Simulation summary

When AgPtLa (Cmcm) is calculated with PBEsol, the density is 10.87 g/cm³, the energy above competing phases is 51 meV/atom and the states at Fermi level is 0.58 per eV per atom.

When V₃SnO₉ (Cc) is calculated with r2SCAN+U, the density is 3.28 g/cm³ and the energy above competing phases is 38 meV/atom.

When cubic perovskite strontium chromite (Pm3̄m) is calculated with r2SCAN, the density is 5.63 g/cm³, the energy above competing phases is 23 meV/atom, the cohesive energy is 5.44 eV/atom and the states at Fermi level is 0.45 per eV per atom.

When MgSr₂Na₄Si₂N₆ (C2/m) is calculated with r2SCAN, the density is 3.49 g/cm³, the energy above competing phases is 78 meV/atom and the cohesive energy is 3.97 eV/atom.

We ran r2SCAN+rVV10 on Rh₂CaO₄ (Pnma) and found that its density is 6.86 g/cm³ and its cohesive energy is 5.31 eV/atom.

When SnTi₉O₂₀ (I4̄) is calculated with r2SCAN, the density is 4.13 g/cm³, the energy above competing phases is 18 meV/atom and the cohesive energy is 6.56 eV/atom.

We ran r2SCAN on Zr₂Sr₃O₇ (I4/mmm) and found that its density is 5.16 g/cm³, its energy above competing phases is 37 meV/atom and its cohesive energy is 6.51 eV/atom.

When AlGaTe₂ (P6̄m2) is calculated with r2SCAN, the density is 4.53 g/cm³, the energy above competing phases is 16 meV/atom and the cohesive energy is 3.20 eV/atom.

Measurements on Y (hcp, P63/mmc) find a density of 4.47 g/cm³ (293 K). We ran rev-vdW-DF2 on Sm-type yttrium and found that its density is 4.68 g/cm³, its energy above competing phases is 0 meV/atom and its states at Fermi level is 1.49 per eV per atom.

Measurements on FeSi (P213) find a density of 6.16 g/cm³ (X-ray). When ε-FeSi (P213) is calculated with r2SCAN, the density is 6.35 g/cm³, the energy above competing phases is -18 meV/atom, the cohesive energy is 4.94 eV/atom and the states at Fermi level is 0.33 per eV per atom.

When NiSc₄Ge₈ (Pmm2) is calculated with PBEsol, the density is 6.06 g/cm³, the energy above competing phases is 20 meV/atom and the states at Fermi level is 0.31 per eV per atom.

Experiment gives ZnSb2O6 (P42/mnm) a density of 6.64 g/cm³ (ordonezite). When ZnSb2O6 (P42/mnm) is calculated with r2SCAN, the density is 6.58 g/cm³, the energy above competing phases is -117 meV/atom and the cohesive energy is 4.19 eV/atom.

We ran revTPSS on Zr₃HfN₄ (R3̄m) and found that its density is 8.86 g/cm³ and its states at Fermi level is 0.31 per eV per atom.

We ran r2SCAN on Cd₄Au₃K (P4/mmm) and found that its density is 9.18 g/cm³, its energy above competing phases is 20 meV/atom, its cohesive energy is 2.17 eV/atom and its states at Fermi level is 0.36 per eV per atom.

When Cu₄Zr₃Ge₄ (Immm) is calculated with r2SCAN, the density is 7.87 g/cm³, the energy above competing phases is 11 meV/atom, the cohesive energy is 4.90 eV/atom and the states at Fermi level is 0.44 per eV per atom.

When NbMoS4 (P-6m2) is calculated with optB86b-vdW, the density is 4.79 g/cm³, the energy above competing phases is 17 meV/atom and the states at Fermi level is 0.44 per eV per atom.

When Cs12K3Au4 (Im-3m) is calculated with r2SCAN, the density is 2.69 g/cm³, the energy above competing phases is 36 meV/atom, the cohesive energy is 1.41 eV/atom and the states at Fermi level is 1.28 per eV per atom.

We ran r2SCAN on Ta₂TmN₄ (Cmcm) and found that its density is 12.15 g/cm³, its energy above competing phases is -79 meV/atom and its states at Fermi level is 0.15 per eV per atom.

We ran r2SCAN on NiBi₂O₆ (P4₂/mnm) and found that its density is 8.40 g/cm³, its energy above competing phases is 57 meV/atom and its cohesive energy is 3.86 eV/atom.

We ran r2SCAN on tetragonal CuZr₂ and found that its density is 7.05 g/cm³, its energy above competing phases is -25 meV/atom, its cohesive energy is 5.22 eV/atom and its states at Fermi level is 0.53 per eV per atom.

In experiments on Bi2Te3 (R-3m), the density is 7.642 g/cm³ (tellurobismuthite, natural mineral, Dahlonega). When rhombohedral Bi2Te3 (R-3m) is calculated with rev-vdW-DF2, the density is 7.62 g/cm³ and the energy above competing phases is -55 meV/atom.

We ran r2SCAN on Pt₃Co₇ (C2/m) and found that its density is 13.32 g/cm³, its energy above competing phases is 41 meV/atom, its cohesive energy is 5.09 eV/atom and its states at Fermi level is 0.70 per eV per atom.

As measured, GeSe2 (P21/c) has a density of 4.39 g/cm³ (layered, α-GeS2 type). When layered monoclinic germanium diselenide is calculated with r2SCAN+D4, the density is 4.27 g/cm³ and the energy above competing phases is 6 meV/atom.

When Sc₄Ba₃O₉ (R3̄m) is calculated with r2SCAN, the density is 5.30 g/cm³, the energy above competing phases is -14 meV/atom and the cohesive energy is 6.51 eV/atom.